r2SCAN predicts that a (0001)-oriented Ba<sub>3</sub>Si<sub>6</sub>O<sub>12</sub>N<sub>2</sub> surface [P-3, trigonal] has a surface energy of 0.90 J/m².

r2SCAN predicts that the (110) surface of NaSrMnH6 [F-43m] has a surface energy of 0.51 J/m².

r2SCAN gives the (101) surface of CsB3O5 [P212121] (remark: perhaps lowered by a distortion) a surface energy of 0.51 J/m².

r2SCAN+rVV10 predicts that the (210) surface of SrAl2Te4 [P4/nbm] has a surface energy of 0.43 J/m².